First-principles data

Hf1 Se3 Te1 Zr1 (space group P3m1), Hf_{Zr}[0], 24-atom cell, μi = μi(pure element) by revTPSS (remark: doubtful: it includes the strain energy of another functional's geometry) => defect formation enthalpy ΔHf 0.11 eV
Co7 Si6 Zr4 (space group Im-3m), V_{Zr}[0], 34-atom cell, μi = μi(pure element) by LDA (remark: doubtful: it includes the strain energy of another functional's geometry) => defect formation enthalpy ΔHf 4.50 eV
Ge1 O4 Si1 (space group P21/c), V_{O}[0] (next to 2 Ge and 1 Si), 36-atom cell, μi = μi(pure element) by PBEsol => defect formation enthalpy ΔHf 5.05 eV
Al1 Ga3 Mg2 O8 (space group Cm), V_{O}[0] (site 6 of 6), 28-atom cell, μi = μi(pure element) by MACE-MPA-0+D3(BJ) (machine-learned potential) => defect formation enthalpy ΔHf 5.42 eV